First-principles data

## amorphous Ga2O3, O atom (bonded to 3 Ga at 1.87 to 2.00 Å), defect-free, quenched sample 1
LAK on r2SCAN geometries results
remark: such values missed their lab check; a learned potential made the glass
C_Q (e²qQ/h) of ¹⁷O: 4.10 MHz

## amorphous phase of In-Ga-Zn-O with 2:2:1 cation stoichiometry, O atom (bonded to 2 In and 2 Ga at 1.88 to 2.40 Å), defect-free, quenched sample 4
r2SCAN results
remark: such values missed their lab check; a learned potential made the glass; the sign means little, as η is near 1
C_Q (e²qQ/h) of ¹⁷O: 1.36 MHz
η (EFG): 0.91